Computed values

| compound | system | theory | remark | ratio of reverse rate constants for H and D, k_r(H)/k_r(D), at 125 °C | ratio of reverse rate constants for H and D, k_r(H)/k_r(D), at 400 °C |
|---|---|---|---|---|---|
| a Si dangling bond (backed by three O) near the interface of SiO2 on Si(001) (model 3) | 3.6 Å into the amorphous SiO2 from interface 2, total charge 0, reaction: Si-H + NH3 → Si-NH2 + H2 | r2SCAN + harmonic transition-state theory | one path at one site in one model; the products have a lower arrangement; only H's modes are counted; no tunnelling; not checked against measurements | 1.8 | 1.9 |
| near-interface In-O bond (regular, non-defective) in the Al2O3/In0.5Ga0.5As(001) stack with the cation-terminated substrate | 0.5 Å into the amorphous Al2O3 from interface 1, the upper cation-terminated (001) face of In0.5Ga0.5As against Al2O3, total charge 0, reaction: among the atoms of In-O + HF, a step that breaks In-O and F-H and forms O-H | r2SCAN + harmonic transition-state theory | one path at one site in one model; a more direct path may be much lower; only H's modes are counted; no tunnelling; not checked against measurements | 1.9 | 1.5 |